First-principles data

| compound | case | method | remark | result |
|---|---|---|---|---|
| gas-phase ligand exchange between SiH2ClCH3 and AlH3 to form SiH3Cl and AlH2(CH3) | - | ωB97M-V//ωB97X-D3(BJ) | not checked against measurements | activation enthalpy ΔH‡ at 298 K for the singlet pathway from isolated reactants 79.3 kJ/mol |
| vapor-phase protonolysis Rh(C5H4Et)(CO)2 + CH3OH → Rh(CH3O)(CO)2 + C5H5Et | EtCpH: 1-ethylcyclopentadiene | r2SCAN-D4//ωB97X-D3(BJ) | the same calculation in ωB97M-V missed its lab check on activation energies; the saddle lies below the separated products | activation enthalpy ΔH‡ at 298 K for the singlet pathway from isolated reactants 72.8 kJ/mol |
| gas-phase ligand exchange between NiCl2 and SiH2I2 to form NiClI and SiH2ClI | - | PW6B95-D3(BJ)//ωB97X-D3(BJ) | not checked against measurements | transition-state enthalpy relative to the separated reactants at 298 K for the triplet pathway -10.6 kJ/mol |
| the gas-phase protolysis Ni(CH2CHCH2)Cp + H2O2 → Ni(OOH)Cp + CH3CHCH2 | - | PBE0-D3(BJ)//ωB97X-D3(BJ) | the same calculation in ωB97M-V missed its lab check on activation energies; part of the path wasn't followed, so the barrier may be higher | activation enthalpy ΔH‡ at 298 K for the singlet pathway from isolated reactants 51.7 kJ/mol |
| the gas-phase abstraction Rh(MeCp)(chd) + Cl → Rh(cyclo[C(CH2)CHCHCHCH])(chd) + HCl | chd: 1,3-cyclohexadiene | PW6B95-D3(BJ)//ωB97X-D3(BJ) | the same calculation in ωB97M-V missed its lab check on activation energies; the saddle lies below the separated products; a lower saddle may exist | activation enthalpy at 298 K relative to the separated reactants on the doublet surface -73.2 kJ/mol |
| gas-phase reaction CH3CH2NH2 → C2H4 + NH3 | - | optB88-vdW//PBE0-D3(BJ) | the same calculation in ωB97M-V missed its lab check on main-group barriers | activation enthalpy of an individual reaction step at 298 K 258.6 kJ/mol |
| gas-phase conversion of SiH2I2 to SiH2INHC(CH3)3 via protonolysis by (CH3)3CNH2 with release of HI | - | PBE0-D3(BJ)//ωB97X-D3(BJ) | the same calculation in ωB97M-V missed its lab check on activation energies; the saddle lies below the separated products | activation enthalpy ΔH‡ at 298 K for the singlet pathway from isolated reactants -10.6 kJ/mol |
| oxidative addition reaction Rh(CH2CHCH2)(CO)2 + N2H4 → Rh(CH2CHCH2)(NH2)2(CO)2 in the gas phase | - | r2SCAN-D4//ωB97X-D3(BJ) | the same calculation in ωB97M-V missed its lab check on activation energies; spin-contaminated | activation enthalpy ΔH‡ at 298 K for the singlet pathway from isolated reactants 146.3 kJ/mol |
| gas-phase reaction Cu(Me-amd) + Cl → Cu(CH3NC(CH3)NCH2) + HCl | Me-amd: N,N'-dimethylacetamidinate | PBE0-D3(BJ)//ωB97X-D3(BJ) | the same calculation in ωB97M-V missed its lab check on activation energies; the saddle lies below the separated products | activation enthalpy at 298 K relative to the separated reactants on the doublet surface -149.6 kJ/mol |
| oxidative addition reaction Pt(CH3)2(CO) + N2H4 → Pt(CH3)2(NH2)2(CO) in the gas phase | - | CCSD(T)//ωB97X-D3(BJ) | the same calculation in ωB97M-V missed its lab check on activation energies; spin-contaminated; its basis overbinds saddles with such heavy atoms, so the barrier is probably too low | activation enthalpy ΔH‡ at 298 K for the singlet pathway from isolated reactants 112.1 kJ/mol |
| the gas-phase protolysis Ta(CH3)3Cl2 + HCl → Ta(CH3)2Cl3 + CH4 | - | ωB97M-V//ωB97X-D3(BJ) | this method missed its lab check on activation energies | activation enthalpy ΔH‡ at 298 K for the singlet pathway from isolated reactants 31.3 kJ/mol |
| gas-phase conversion of Al(C2H5)2(NH2) to Al(C2H5)(NH2)2 via protonolysis by NH3 with release of C2H6 | - | r2SCAN-D4//ωB97X-D3(BJ) | the same calculation in ωB97M-V missed its lab check on activation energies | activation enthalpy ΔH‡ at 298 K for the singlet pathway from isolated reactants 14.0 kJ/mol |
| gas-phase addition Nb((CH3)3CN)(N(CH3)2)3 + SiH2Cl2 → Nb(SiH2ClNC(CH3)3)(N(CH3)2)3Cl | - | ωB97M-V//ωB97X-D3(BJ) | not checked against measurements; a far lower saddle may exist | activation enthalpy ΔH‡ at 298 K for the singlet pathway from isolated reactants -10.4 kJ/mol |
| reaction of Si(CH3)3(N(CH3)2) with HBr in the gas phase to give SiBr(CH3)2(N(CH3)2) and CH4 | - | r2SCAN-D4//ωB97X-D3(BJ) | the same calculation in ωB97M-V missed its lab check on activation energies | activation enthalpy ΔH‡ at 298 K for the singlet pathway from isolated reactants 92.2 kJ/mol |
| the gas-phase abstraction Ir(EtCp)(CO)2 + H → Ir(cyclo[C(CHCH3)CHCHCHCH])(CO)2 + H2 | - | r2SCAN-D4//ωB97X-D3(BJ) | the same calculation in ωB97M-V missed its lab check on activation energies | activation enthalpy at 298 K relative to the separated reactants on the doublet surface -8.1 kJ/mol |
| gas-phase conversion of Si(CH3)4 to Si(CH3)3(NHNH2) via protonolysis by N2H4 with release of CH4 | - | PBE0-D3(BJ)//ωB97X-D3(BJ) | the same calculation in ωB97M-V missed its lab check on activation energies | activation enthalpy ΔH‡ at 298 K for the singlet pathway from isolated reactants 199.9 kJ/mol |
| the gas-phase ligand exchange MoI4 + SiH(CH3)3 → MoHI3 + SiI(CH3)3 | - | PW6B95-D3(BJ)//ωB97X-D3(BJ) | not checked against measurements | transition-state enthalpy relative to the separated reactants at 298 K for the triplet pathway 60.6 kJ/mol |
| abstraction ZrF4(g) + SiCl3(g) → ZrF3(g) + SiCl3F(g) | - | r2SCAN-D4//ωB97X-D3(BJ) | the same calculation in ωB97M-V missed its lab check on activation energies; the saddle lies below the separated products | activation enthalpy at 298 K relative to the separated reactants on the doublet surface 18.6 kJ/mol |
| SiBr4 + SiHCl → SiHBrClSiBr3 (insertion, gas phase) | - | ωB97M-V//ωB97X-D3(BJ) | this method missed its lab check on activation energies | activation enthalpy ΔH‡ at 298 K for the singlet pathway from isolated reactants 9.0 kJ/mol |
| YCl3 + SiF2 → Y(SiClF2)Cl2 (insertion, gas phase) | - | PBE0-D3(BJ)//ωB97X-D3(BJ) | the same calculation in ωB97M-V missed its lab check on activation energies | activation enthalpy ΔH‡ at 298 K for the singlet pathway from isolated reactants -33.4 kJ/mol |
| gas-phase conversion of HfI4 to Hf(CH3S)I3 via protonolysis by CH3SH with release of HI | - | PBE0-D3(BJ)//ωB97X-D3(BJ) | the same calculation in ωB97M-V missed its lab check on activation energies | activation enthalpy ΔH‡ at 298 K for the singlet pathway from isolated reactants 50.9 kJ/mol |
| gas-phase reaction NiBr2 + SiH4 → NiHBr + SiH3Br | - | CCSD(T)//PBE0-D3(BJ) | not checked against measurements; the saddle lies below the separated products; the program warned about an electronic state; a large T1 diagnostic; oxidative addition wasn't searched | enthalpy of activation at 298 K (one step, relative to separated reactants) 75.4 kJ/mol |
| gas-phase reaction Ir(EtCp)(CO)2 + OH → Ir(cyclo[C(CHCH3)CHCHCHCH])(CO)2 + H2O | - | PW6B95-D3(BJ)//ωB97X-D3(BJ) | the same calculation in ωB97M-V missed its lab check on activation energies | activation enthalpy at 298 K relative to the separated reactants on the doublet surface -25.5 kJ/mol |
| gas-phase abstraction by OH from Cu(dmap)2, giving Cu(CH3N(CH3)CH2C(CH3)O)(dmap) and H2O | dmap: 1-dimethylamino-2-propoxide | ωB97M-V//ωB97X-D3(BJ) | this method missed its lab check on activation energies; spin-contaminated | activation enthalpy ΔH‡ at 298 K for the singlet pathway from isolated reactants -36.1 kJ/mol |
| gas-phase conversion of SiFI3 to SiI4 via protonolysis by HI with release of HF | - | PBE0-D3(BJ)//ωB97X-D3(BJ) | the same calculation in ωB97M-V missed its lab check on activation energies | activation enthalpy ΔH‡ at 298 K for the singlet pathway from isolated reactants 167.1 kJ/mol |
| gas-phase ligand exchange between TaH2(CH3)Cl2 and SiH4 to form TaH3Cl2 and SiH3CH3 | - | r2SCAN-D4//ωB97X-D3(BJ) | not checked against measurements | activation enthalpy ΔH‡ at 298 K for the singlet pathway from isolated reactants 85.1 kJ/mol |
| gas-phase ligand exchange between TaBr5 and SiH(CH3)3 to form TaHBr4 and SiBr(CH3)3 | - | r2SCAN-D4//ωB97X-D3(BJ) | not checked against measurements | activation enthalpy ΔH‡ at 298 K for the singlet pathway from isolated reactants 47.2 kJ/mol |
| gas-phase reaction Ru(C2H5)Cp(CO)2 + Si(CH3)(OSiH3)3 → Ru(C2H5)(CH3)(CO)2 + Si(OSiH3)3(cyclo[CHCHCHCHCH]) | second reactant: a molecular model of a methyl; surface modeled: a low-k organosilicate | PBE0-D3(BJ)//ωB97X-D3(BJ) | not checked against measurements; another of the model's groups binds in the highest saddle, which may lie too low; part of the path wasn't followed, so the barrier may be higher | activation enthalpy ΔH‡ at 298 K for the singlet pathway from isolated reactants 253.1 kJ/mol |
| gas-phase reaction Hf(MeCp)2(CH3)2 + Si(OH)(NH2)3 → Hf(OSi(NH2)3)(MeCp)2(CH3) + CH4 | second reactant: a molecular model of a silanol on nitride; surface modeled: silicon nitride | r2SCAN-D4//ωB97X-D3(BJ) | not checked against measurements | activation enthalpy ΔH‡ at 298 K for the singlet pathway from isolated reactants 1.6 kJ/mol |
| reaction CpNi(C3H5)(g) + SiH(CH3)3(g) → CpNiH(g) + Si(CH2CHCH2)(CH3)3(g) | - | PBE0-D3(BJ)//ωB97X-D3(BJ) | not checked against measurements; part of the path wasn't followed, so the barrier may be higher | activation enthalpy ΔH‡ at 298 K for the singlet pathway from isolated reactants 104.2 kJ/mol |
| gas-phase abstraction Mo((CH3)3CN)2(N(CH3)2)2 + CH3 → Mo(CH3C(CH2)(CH3)N)((CH3)3CN)(N(CH3)2)2 + CH4 | - | PBE0-D3(BJ)//ωB97X-D3(BJ) | the same calculation in ωB97M-V missed its lab check on activation energies | activation enthalpy at 298 K relative to the separated reactants on the doublet surface 34.3 kJ/mol |
| gas-phase ligand exchange between GaF3 and SiH(CH3)3 to form GaHF2 and SiF(CH3)3 | - | r2SCAN-D4//ωB97X-D3(BJ) | not checked against measurements | activation enthalpy ΔH‡ at 298 K for the singlet pathway from isolated reactants -30.3 kJ/mol |